Q: What does HISS give for an In3Sc2(100) slab in P4/m, No. 83 (3.5 Å thick film) (remark: doubtful)?
A: The density of states N(E) averaged over approximately E_F ± 0.2 eV is 0.734 states/eV per atom.

Q: What does MS1 give for an Al4PtGe(101) slab in P4/mmm, No. 123 (10.3 Å thick film)?
A: The density of states N(E) averaged over approximately E_F ± 0.2 eV is 0.180 states/eV per atom.